Simulation summary

Formula, Space group, System, Theory, Remark, Result
FeCoPd4Ni10, "C2/m, No. 12", -, HSE, doubtful: it includes the strain energy of another functional's geometry, alloy formation enthalpy from the Immm parent compounds CoPd2Ni5 and FePd2Ni5 2.246 meV per atom
W2MoGe2Si4, "Fmm2, No. 42", -, WC, -, electronic DOS in a window of about ±0.4 eV centered on the Fermi energy 0.170 states/eV per atom
Ti2Rh, "I4/mmm, No. 139", "Pd-on-Rh substitution, 1-in-9 replacement", r²SCAN, doubtful, ΔE_sub 0.79 eV
InAl5As6(100) surface, "C2, No. 5", d_slab = 18.3 Å, HSE, doubtful: it includes the strain energy of another functional's geometry, surface energy γ 0.80 J m⁻²
Hf3S3Se2Te, P3m1, "Cl substituting for Te, 1 in 4", HSE06+D3(BJ), -, electronic DOS in a window of about ±0.4 eV centered on the Fermi energy 0.186 states/eV per atom
SrPtO3, "Cmcm, No. 63", "neutral H at an interstitial site, 30-atom host supercell, chemical potentials taken from the elemental phases", GGA-PBEsol, -, E_f 0.51 eV
In2Al, "C2/c, No. 15", "Cd-on-Al substitution, 1-in-8 replacement", r²SCAN, -, lattice parameter a 9.058 Å; unit-cell edge length b 7.078 Å; lattice constant c 5.659 Å; avg. dopant–NN distance (10 neighbors) 3.035 Å; volume change per atom 1.096 %
CaPt2Ga2(100) surface, "P4/nmm, No. 129", d_slab = 6.1 Å, HISS+SOC, -, electron work function 3.91 eV
K2Ag2TiSe4, C222, "neutral Ti vacancy, 36-atom cell", HSE, "doubtful: the moment doesn't fit the electron count, so bands are partly filled on this k-mesh", computed widest band gap in the vicinity of the Fermi level 1.419 eV; computed energy of the lowest unoccupied state relative to the highest occupied state 0.000 eV; total magnetization of the cell 3.5 μB; max. atomic spin moment ms 0.494 μB
Bi5SbTe9, "P3m1, No. 156", "neutral Sb interstitial, 45-atom host supercell, chemical potentials taken from the elemental phases", rVV10, -, E_f 2.28 eV
BaIn2Te4, "P4/nbm, No. 125", -, r²SCAN+D4, -, computed band gap Eg 1.25 eV
LaYPS(11-20) surface, "R3m, No. 160", d_slab = 8.1 Å, r²SCAN+D3(BJ)+SOC, doubtful: it includes the strain energy of another functional's geometry, surface energy γ 1.49 J m⁻²
RhPt, "I4_1/amd, No. 141", "neutral vacancy on the Pt sublattice, supercell of 32 atoms, under platinum-rich conditions", r²SCAN, -, E_f 1.38 eV
YAu3Ga2(100) surface, "C2/m, No. 12", d_slab = 15.2 Å, r²SCAN, -, avg. NN distance rNN 2.654 Å; film thickness t from the outermost nuclear positions 14.40 Å; minimum atomic pair distance r_min 2.523 Å
ordered La2Br2.5Cl0.5(010) surface, "C2/m, No. 12", d_slab = 4.0 Å, r²SCAN, -, avg. NN distance rNN 2.910 Å; film thickness t from the outermost nuclear positions 2.812 Å; minimum atomic pair distance r_min 2.832 Å
Y2CoMnO6(010) surface, "P2_1/c, No. 14", d_slab = 11.1 Å, r²SCAN+rVV10, -, ionization potential 5.07 eV
CaGe2O5, "Pbam, No. 55", "Bi-on-Ca substitution, 1-in-4 replacement", DFT-LDA, doubtful: it includes the strain energy of another functional's geometry, ΔE_sub 6.29 eV
RuPtAl4, "R-3m, No. 166", "neutral Ru on the Al site (4-fold site), 24-atom host supercell, chemical potentials taken from the elemental phases", MACE-MPA-0 (machine-learned potential), -, E_f 2.08 eV
V3PtN(100) surface, "C2/m, No. 12", d_slab = 13.2 Å, r²SCAN, -, surface energy γ 2.66 J m⁻²
L10 CoPt, -, "Mn-on-Co substitution, 25% Mn substitution", GGA-PBEsol, -, lattice parameter a 2.672 Å; lattice constant c 3.691 Å; avg. dopant–NN distance (12 neighbors) 2.651 Å; volume change per atom 1.716 %
Sb6S3Se2Te4, "Cm, No. 8", "atomically thin sheet, 2-layer", HSE06+D3, -, cleavage energy Ecl 0.24 J m⁻²
Ca2YAu2AgIn3(010) surface, "Amm2, No. 38", d_slab = 6.8 Å, r²SCAN+SOC, -, electronic DOS in a window of about ±0.2 eV centered on the Fermi energy 0.710 states/eV per atom
Y3Pd2(100) surface, "P4/mbm, No. 127", d_slab = 7.7 Å, MS-PBEl, doubtful: it includes the strain energy of another functional's geometry, surface energy γ 1.20 J m⁻²
VCr5W2, "C2, No. 5", -, SevenNet-l3i5 (machine-learned potential), -, volume per atom 12.9 Å^3/atom